DFT results

GaIrCa in Imma / DFT-r2SCAN / interband ε2 at 3 eV: 8.3 / interband ε2 at 5 eV: 5.9
Ba8CuAu3 in R-3m / r2SCAN+rVV10 / bulk modulus B: 13 GPa
CrAlB in Cmcm / DFT-r2SCAN / mean net atomic charge of Cr from Bader analysis: 0.16 e / mean net atomic charge of Al from Bader analysis: 0.99 e / mean net atomic charge of B from Bader analysis: -1.16 e
CaLaRhGa in Amm2 / DFT-r2SCAN / interband ε2 at 0.5 eV: 53 / interband ε2 at 0.75 eV: 54 / interband ε2 at 1 eV: 35 / interband ε2 at 1.25 eV: 33 / interband ε2 at 1.5 eV: 20 / interband ε2 at 2 eV: 20